compound & symmetry & method & ΔE$_f$ [eV atom⁻¹] & measured \\
\hline
CsUTe2F & P21/m & r2SCAN+rVV10 & -1.92 & - \\
CsNaBaBr$_4$ & P2$_1$/m, No. 11 & r2SCAN+rVV10 & -2.10 & - \\
Sr$_8$CaCu$_4$Re$_3$O$_{24}$ & Pm$\bar{3}$m, No. 221 & r2SCAN & -2.26 & - \\
Pd$_9$CuAg$_2$ & P4/mmm, No. 123 & r2SCAN & -0.04 & - \\
NaBa$_2$ReN$_4$ & P2$_1$/m, No. 11 & r2SCAN & -0.93 & - \\
Fe$_3$Pt$_{12}$Al & P4/mmm, No. 123 & r2SCAN & -0.40 & - \\
Sc$_2$TiNbN$_4$ & P2/m, No. 10 & r2SCAN & -1.90 & - \\
Er$_5$(BO$_3$)$_2$F$_9$ & C2/c, No. 15 & r2SCAN & -4.02 & - \\
BiFeIrO$_6$ & P$\bar{3}$1c, No. 163 & r2SCAN+U & -1.11 & - \\
Rb$_2$(HF)(BF$_4$)F & Cm, No. 8 & r2SCAN & -2.89 & - \\
C$_{38}$H$_{38}$O$_2$ & P$\bar{1}$, No. 2 & r2SCAN+rVV10 & -0.07 & - \\
Ca$_2$RhPdSn$_4$ & Amm2, No. 38 & r2SCAN & -0.69 & - \\
CaAu$_3$Bi & Cmcm, No. 63 & r2SCAN & -0.43 & - \\
Ba$_8$ZnSn$_2$ & C2/m, No. 12 & r2SCAN & -0.42 & - \\
monoclinic NbO(PO$_4$) & - & r2SCAN & -2.69 & - \\
Ca$_5$LaPt$_6$ & Cmmm, No. 65 & r2SCAN & -0.99 & - \\
Ti$_5$B$_2$Se & I4/mcm, No. 140 & r2SCAN & -0.77 & - \\
RbNi$_2$F$_6$ & Fd$\bar{3}$m, No. 227 & r2SCAN+U & -2.34 & - \\
Ag$_5$CrCl$_8$ & Cmmm, No. 65 & r2SCAN+U & -0.84 & - \\
epsilon-NbN & - & r2SCAN & -1.33 & NbN (phase not stated): formation enthalpy = -235.1 kJ/mol, or -1.218 eV/atom (298 K) \\
Zr$_2$Pt$_3$Ga$_5$ & Cmc2$_1$, No. 36 & r2SCAN & -0.85 & - \\
Ni5Te4 & I4/m & r2SCAN & -0.12 & - \\
ScCoCu & Imma, No. 74 & r2SCAN & -0.22 & - \\
RbMnUTe3 & P21/m & r2SCAN+rVV10 & -1.03 & - \\